We ran SCAN on Ge substituting for Sb in BiSbSe3 (R3m) (1 in 7) (remark: doubtful: the moment doesn't fit the electron count, so bands are partly filled on this k-mesh) and found that its net spin moment of the cell is 0.631 μB and its largest spin moment on one atom is 0.061 μB.
We ran MACE-MPA-0 (machine-learned potential) on the (11-20) surface of VC (P-6m2) (7.0 Å film) and found that its surface energy is 3.14 J/m2. In the lab, VC (Fm-3m) shows a mean surface energy of 1.35 J/m².